First-principles data

DFT-r2SCAN gives interstitial N in monoclinic hafnia [P2$_1$/c, No. 14] (total spin moment of 0 μB in the +1 charge state and 1 μB in the 0 charge state, with a metastable structure in the +1 charge state) (remark: a lower electronic state was found; such values missed their lab check) a reorganization energy in charge state +1, from the optimized geometry of charge state 0 of 1.68 eV.